compound & space group & case & method & calculated band gap [eV] & observed \\
\hline
(001) monoclinic Co2Pt2Cu3 surface & C2/m & thickness t = 11.9 Å & PBEsol & 0.00 & - \\
InAl4As3Sb2 & Imm2 & - & HSE12s & 1.57 & - \\
TaB2 & I41/amd & (100) surface, 9.5 Å film & HSE06 & 0.00 & bulk TaB2 (P6/mmm): band gap 0 eV (metallic, no gap) \\
(11-20) hexagonal Mg4IrPtAl2 surface & P-6m2 & thickness t = 4.3 Å & HSE06 & 0.00 & - \\
(110) tetragonal HfZr3NbN5 surface & I4mm & thickness t = 6.8 Å & r2SCAN & 0.00 & - \\
tetragonal Fe7Si & I4/mmm & - & HSE06 & 0.00 & - \\
ScZr2Zn6 & - & (10-10) film, about 13 Å thick ({11-20} on the underlying hexagonal axes) & HISS & 0.00 & - \\
tetragonal Ni4ZnAl3 & P4/mmm & - & SG4 & 0.00 & - \\